Mg12CSe11 (Cc), middle pair | r²SCAN | shortest C···C pair distance d_min: 5.861 Å
Zn8CS7 (P63mc), far pair | r²SCAN | shortest C···C pair distance d_min: 6.164 Å